Computed values

Calculations on La₄In₅Se₁₃ (Pbam) with PBEsol yield a θD^el of 214.2 K. Calculations on ScRhGaAl4 (P4/mmm) with PET-OMat-S (machine-learned potential) yield a lowest optical phonon frequency at Γ (imaginary shown as negative) of 126.7 1/cm. With PBEsol+SOC, we obtain for Eu₂NiCuAs₂ (P-6m2) an electronic DOS in a window of about ±0.2 eV centered on the Fermi energy of 2.141 states/eV per atom, a highest spin moment of any atom of 6.417 Bohr magnetons and a largest magnitude of the atomic orbital moment μL of 0.514 Bohr magnetons. Calculations on Bi₂LaGaO₆ (R3) with HSE06 yield a volume of 15.0 Å^3/atom.